crystal & case & functional & remark & highest phonon wavenumber at q = 0 (without LO–TO splitting) [cm^-1] \\
\hline
L11 PtCu & +4.5% biaxial (11$\bar{2}$0) strain at constant perpendicular cell length & PET-OMAD-S (machine-learned potential) & without LO-TO splitting & 183 \\